{"formula": "La2Ni4ZnGa3", "sg": "P-4m2, No. 115", "case": "-2.4% axial strain in the [110] direction", "xc": "SCAN+rVV10", "calculated energy gap [eV]": 0.0}
{"formula": "HfFeRhTl", "sg": "F-43m, No. 216", "xc": "AM05", "calculated energy gap [eV]": 0.0}
{"formula": "CdAuF5", "sg": "P-1, No. 2", "xc": "DFT-HSE06", "calculated energy gap [eV]": 4.2}
{"formula": "NaAlS2", "sg": "I-42d, No. 122", "case": "in the AgAlS2 lattice", "xc": "DFT-r2SCAN", "calculated energy gap [eV]": 4.3}
{"formula": "CdSbO2F", "sg": "P2_1/m, No. 11", "xc": "MS2", "calculated energy gap [eV]": 2.2}
{"formula": "Cs5AuO2Te", "sg": "P4/mmm, No. 123", "case": "+0.75% axial strain in the [001] direction", "xc": "ωB97X", "calculated energy gap [eV]": 6.2}
{"formula": "Fe5CoPd2Ni2", "sg": "P4/mmm, No. 123", "case": "(001) plane strained biaxially by +2%, remaining dimensions unchanged", "xc": "DFT-r2SCAN", "calculated energy gap [eV]": 0.0}
{"formula": "SrBiFeZrO6", "sg": "R3, No. 146", "xc": "TASK", "remark": "not the ground state", "calculated energy gap [eV]": 2.3}
{"formula": "IrCr2AsO8", "sg": "Cmmm", "xc": "DFT-PBEsol", "calculated energy gap [eV]": 0.0}
{"formula": "KBa2O6I", "sg": "R-3", "case": "+1.6% uniaxial strain along [11-20]", "xc": "DFT (LDA)", "remark": "doubtful: the cells may differ in a second way, such as a distortion that only some of them made, so their differences needn't come from the stated change", "calculated energy gap [eV]": 2.9}
{"formula": "Hf2ZrSiSe8", "sg": "P-42m, No. 111", "xc": "DFT (LDA)", "remark": "doubtful: the gap is so narrow that the bands may be crossed or inverted", "calculated energy gap [eV]": 0.1}
{"formula": "ordered Ga0.75Al0.25N", "sg": "P3m1, No. 156", "case": "+0.8% axial strain in the [0001] direction", "experiment": "Ga0.75Al0.25N (alloy): optical gap 4.2 eV (film, nanostructure, 10 K, approximate absorption edge, waveguide layer in GaN quantum dot heterostructure, photoluminescence excitation)", "xc": "HSE06@PBE", "calculated energy gap [eV]": 3.5}
{"formula": "Mg2In3MnS8", "sg": "R-3m, No. 166", "case": "external pressure of 1.5 GPa", "xc": "HLE17", "calculated energy gap [eV]": 0.0}
{"formula": "C3H6N10O3", "sg": "P1, No. 1", "case": "external pressure of 6 GPa", "xc": "mBEEF", "calculated energy gap [eV]": 1.3}
{"formula": "ordered ZrRhSb0.25As0.75", "sg": "P-43m, No. 215", "case": "-2.25% axial strain in the [001] direction", "xc": "DFT-HSE06", "calculated energy gap [eV]": 1.5}
{"formula": "TaN", "sg": "P6_3mc, No. 186", "experiment": "TaN (ε, hexagonal B35): band gap 0 eV (a metal, no gap)", "xc": "TPSS", "calculated energy gap [eV]": 0.0}